The Co interstitial (Co_{i}) in wurtzite CdS was studied in DD-RSH-CAM (remark: a lower state may be missing; a further charge may be stable; this method missed its lab check), where its most positive stable charge state equals 2 e and its minimum stable charge state equals 0.00 e.
Within r²SCAN with HSE06 band edges, vanadium on the In site in c-In2O3 (24d site, 6-fold O coordination, mean distance 2.19 Å) (remark: a further charge may be stable; this method missed its lab check) is found to have a most positive stable charge state of 2 e and a minimum stable charge state of 0.00 e.
P on the W site (PW) in monoclinic WO3 (space group P21/c, No. 14) was studied in DD-RSH-CAM (remark: a further charge may be stable; this method missed its lab check), where its most positive stable charge state equals 3 e and its minimum stable charge state equals -1 e.
Within r²SCAN+rVV10 with HSE06 band edges, interstitial Al in trigonal Te (space group P3121) (remark: a charge may not be stable; a lower state may be missing; a further charge may be stable; this method missed its lab check) is found to have a most positive stable charge state of 3 e.
The Ru interstitial (Ru_{i}) in monoclinic ZrO2 was studied in HSE06 hybrid DFT (remark: a lower state may be missing; a charge may not be stable; the carriers may be the host's own; this method missed its lab check), where its most positive stable charge state equals 5 e.
Within DD-RSH-CAM, Al on the Hf site (AlHf) in 1T-HfS2 (space group P-3m1, No. 164) (remark: a lower state may be missing; a further charge may be stable; this method missed its lab check) is found to have a most positive stable charge state of 1 e and a minimum stable charge state of -1 e.
K on the C site (KC) in 4H-SiC (lattice site of multiplicity 2 and Wyckoff letter b, bonded to 4 Si, bond lengths averaging 1.88 Å) was studied in HSE06 hybrid DFT (remark: a lower state may be missing), where its most positive stable charge state equals 5 e.
Ag on the Sn site (AgSn) in alpha-SnO was studied in HSE06 hybrid DFT (remark: this method missed its lab check), where its most positive stable charge state equals 0.00 e and its minimum stable charge state equals -1 e.